Calculated properties

## Cs₂Ge₃Te₅ (C2/m), Si on the Ge site (Si_Ge) (6-fold site), site fraction 1/9
HSE results
remark: doubtful
computed widest gap in the density of states around EF: 0.374 eV
computed energy of the lowest unoccupied state relative to the highest occupied state: 0.374 eV

## NbZrNO₃ (P2₁), neutral N vacancy (V_N), calculated in a cell of 24 atoms
r2SCAN+D3(BJ) results
total magnetic moment per cell: 1 μB
maximum atom-resolved spin moment: 0.408 μB

## Al₄Ni₃Rh (P4/mmm), Cu on the Ni site (Cu_Ni) (site 1 of 2), site fraction 1/12
HSE results
electronic density of states near the Fermi level (within about 0.4 eV): 0.344 states/eV per atom

## Ni₂RhBa₂ (R-3m), (10-10)-oriented surface, 3.7 Å thick
GGA-PBEsol results
remark: doubtful: a label or description may not fit the structure that was computed
electronic density of states near the Fermi level (within about 0.2 eV): 1.166 states/eV per atom
spin polarisation of the electronic states near the Fermi level: -17.43 %
maximum atom-resolved spin moment: 0.420 μB

## SnFe₃C (Pm-3m), In on the Sn site (In_Sn), site fraction 1/8
SCAN+rVV10 results
remark: doubtful: the cells may be in different spin or electronic states, so their differences needn't come from the stated change
electronic density of states near the Fermi level (within about 0.4 eV): 0.577 states/eV per atom

## MnS2 (R-3m), sheet, 4 layers
r2SCAN+rVV10 results
E_vac − E_VBM: 6.0 eV

## Tl₂Te₃ (dithallium tritelluride) (C2/c), (010)-oriented surface, 12.9 Å thick
SG4 results
remark: doubtful: it includes the strain energy of another functional's geometry
surface energy σ: 0.2 J/m^2

## Ti2NiZn5 (I4/mmm), (100) surface, 5.7 Å film
GGA-PBEsol results
WF: 4.3 eV

## AlRu₄Ta₂Ti (P4/mmm), (110)-oriented surface, 4.4 Å thick
GGA-PBEsol results
surface energy σ: 2.5 J/m^2

## CoIrCaSi₂ (I-4m2)
GGA-PBEsol results
second-order elastic constant C33: 219.5 GPa
second-order elastic constant C44: 86.75 GPa
VRH Poisson's ratio: 0.237
vL (polycrystal): 5.878 km s⁻¹
S-wave velocity of the polycrystalline material: 3.449 km s⁻¹
Debye temperature from elastic constants: 456.0 K

## GaAgMg₂S₄ (I-42m)
LAK results
remark: doubtful: it includes the strain energy of another functional's geometry
formation enthalpy: -1.2 eV atom⁻¹

## Ba4Mg5La (P4/mmm)
GGA-PBEsol results
average volume per atom: 37 Å3/atom

## SnSSe, neutral S antisite on the Se site (S_Se) in a sheet, calculated in a cell of 24 atoms
HSE results
electron affinity: 5.0 eV

## HfNb3Mo2N6 (P3m1), O substituting for N (site 5 of 6), 4.17% O
r²SCAN results
lattice parameter along the a axis: 2.973 Å
c: 16.68 Å
average of the 6 shortest interatomic distances from the doping site: 2.293 Å
ΔV_atom/V_atom: 0.458 %

## PtCo₂Hf₃Ge₃ (Amm2)
r²SCAN results
formation enthalpy: -0.7 eV atom⁻¹

## Pb₂In₂KCs (P4mm), neutral Cs interstitial (Csᵢ), 24-atom simulation cell, with respect to the elemental phases
GGA-PBEsol results
remark: doubtful
ΔEf: 0.7 eV

## SnPbSe₂ (P4/nmm), (100)-oriented surface, 8.7 Å thick
HSE results
E_vac − E_VBM: 4.6 eV

## AlPt₂Mg (I4/mmm)
DFT-LDA results
remark: doubtful: it includes the strain energy of another functional's geometry
formation enthalpy: -1.0 eV atom⁻¹

## LuO2 (C2/m)
HSE results
computed band gap: 5.9 eV

## Co₃Fe₄ (I4/mmm), (100)-oriented surface, 4.2 Å thick
r²SCAN results
mean nearest-neighbour distance: 2.406 Å
film thickness measured between the outermost atomic centers: 2.782 Å
shortest nearest-neighbor distance: 2.364 Å

## SbNbSe₄ (C2/m), free-standing 2D crystal, 2-layer-thick film
r2SCAN+D3(BJ) results
WF: 5.4 eV

## SnGaMgN₃ (Cc), neutral Mg antisite on the Sn site (Mg_Sn), calculated in a cell of 36 atoms
GGA-PBEsol results
remark: doubtful: the moment doesn't fit the electron count, so bands are partly filled on this k-mesh
total magnetic moment per cell: 1.762 μB
maximum atom-resolved spin moment: 0.368 μB

## tetragonal lead tetroxide, Sb on the Pb site (Sb_Pb) (6-fold site), site fraction 1/12
r2SCAN+rVV10 results
substitution energy: -1.5 eV

## Co₈Ti (I4/mmm)
r²SCAN results
remark: doubtful
net magnetization: 1.3 μB/atom